Crystal, System, Functional, Result
wurtzite GaN with Zn on 8.33% of the cation sites and Si on 8.33% of the cation sites, "(0001) film at -2% biaxial strain, one quasi-random Ga40Zn4Si4N48 cell", r2SCAN+rVV10, mean Born effective charge of N (perpendicular to c) -2.60 e; mean Born effective charge of N (along c) -2.76 e
wurtzite-type Al0.67Sc0.33N with boron substituted on 8.33% of the cation sites, "(0001) film at 0% biaxial strain, one quasi-random Al28Sc16B4N48 cell", r2SCAN+rVV10, mean Born effective charge of N (perpendicular to c) -2.78 e; mean Born effective charge of N (along c) -2.94 e
wurtzite-type Al0.67Sc0.33N with indium substituted on 12.5% of the cation sites, "stress-free, one quasi-random Al26Sc16In6N48 cell", r2SCAN+rVV10, mean Born effective charge of N (perpendicular to c) -2.78 e; mean Born effective charge of N (along c) -2.95 e
"zinc- and hafnium-codoped wurtzite GaN, with 16.7% and 16.7% of cation sites occupied, respectively", "(0001) film at 0% biaxial strain, one quasi-random Ga32Zn8Hf8N48 cell", r2SCAN+rVV10, mean Born effective charge of N (perpendicular to c) -2.72 e; mean Born effective charge of N (along c) -2.90 e
"calcium- and zirconium-codoped wurtzite GaN, with 8.33% and 8.33% of cation sites occupied, respectively", "stress-free, one quasi-random Ga40Ca4Zr4N48 cell", r2SCAN+rVV10, mean Born effective charge of N (perpendicular to c) -2.73 e; mean Born effective charge of N (along c) -2.89 e
Mg-doped wurtzite Al0.67Sc0.33N with 12.5% cation substitution and compensating N vacancies on 4.17% of N sites, "stress-free, one quasi-random Al26Sc16Mg6N46 cell", r2SCAN+rVV10, mean Born effective charge of N (perpendicular to c) -2.73 e; mean Born effective charge of N (along c) -2.94 e
"calcium- and silicon-codoped wurtzite AlN, with 8.33% and 8.33% of cation sites occupied, respectively", "(0001) film at +2% biaxial strain, one quasi-random Al40Ca4Si4N48 cell", r2SCAN+rVV10, mean Born effective charge of N (perpendicular to c) -2.57 e; mean Born effective charge of N (along c) -2.72 e
wurtzite Ga0.75Sc0.25N with In on 4.17% of the cation sites, "stress-free, one quasi-random Ga34Sc12In2N48 cell", r2SCAN+rVV10, mean Born effective charge of N (perpendicular to c) -2.78 e; mean Born effective charge of N (along c) -2.92 e
"magnesium- and tantalum-codoped wurtzite AlN, with 16.7% and 8.33% of cation sites occupied, respectively", "(0001) film at +1% biaxial strain, one quasi-random Al36Mg8Ta4N48 cell", r2SCAN+rVV10, mean Born effective charge of N (perpendicular to c) -2.56 e; mean Born effective charge of N (along c) -2.75 e
"zinc- and hafnium-codoped wurtzite AlN, with 8.33% and 8.33% of cation sites occupied, respectively", "(0001) film at -1% biaxial strain, one quasi-random Al40Zn4Hf4N48 cell", r2SCAN+rVV10, mean Born effective charge of N (perpendicular to c) -2.59 e; mean Born effective charge of N (along c) -2.78 e
"magnesium- and silicon-codoped wurtzite GaN, with 16.7% and 16.7% of cation sites occupied, respectively", "(0001) film at +2% biaxial strain, one quasi-random Ga32Mg8Si8N48 cell", r2SCAN+rVV10, mean Born effective charge of N (perpendicular to c) -2.62 e; mean Born effective charge of N (along c) -2.72 e
wurtzite Al0.67Sc0.33N with Zn on 8.33% of the cation sites and O on 8.33% of the anion sites, "stress-free, one quasi-random Al28Sc16Zn4N44O4 cell", r2SCAN+rVV10, mean Born effective charge of N (perpendicular to c) -2.73 e; mean Born effective charge of N (along c) -2.94 e; mean Born effective charge of O (perpendicular to c) -2.47 e; mean Born effective charge of O (along c) -2.47 e
"calcium- and zirconium-codoped wurtzite AlN, with 16.7% and 16.7% of cation sites occupied, respectively", "(0001) film at +2% biaxial strain, one quasi-random Al32Ca8Zr8N48 cell", r2SCAN+rVV10, mean Born effective charge of N (perpendicular to c) -2.75 e; mean Born effective charge of N (along c) -2.91 e
"zinc- and tin-codoped wurtzite GaN, with 16.7% and 16.7% of cation sites occupied, respectively", "stress-free, one quasi-random Ga32Zn8Sn8N48 cell", r2SCAN+rVV10, mean Born effective charge of N (perpendicular to c) -2.66 e; mean Born effective charge of N (along c) -2.80 e
"beryllium- and silicon-codoped wurtzite GaN, with 12.5% and 12.5% of cation sites occupied, respectively", "stress-free, one quasi-random Ga36Be6Si6N48 cell", r2SCAN+rVV10, mean Born effective charge of N (perpendicular to c) -2.59 e; mean Born effective charge of N (along c) -2.72 e
"magnesium- and titanium-codoped wurtzite AlN, with 16.7% and 16.7% of cation sites occupied, respectively", "(0001) film at +1% biaxial strain, one quasi-random Al32Mg8Ti8N48 cell", r2SCAN+rVV10, mean Born effective charge of N (perpendicular to c) -2.65 e; mean Born effective charge of N (along c) -2.84 e